Cu5IrMg6 [Cmmm] by DFT (r2SCAN) -> interband ε2 (0.5 eV) 106, interband ε2 (0.75 eV) 60, interband ε2 (1 eV) 35, interband ε2 (1.25 eV) 21, interband ε2 (1.5 eV) 16, interband ε2 (2 eV) 14
Nb4W3 [Cm] by DFT (r2SCAN) -> interband ε2 (3 eV) 21, interband ε2 (5 eV) 26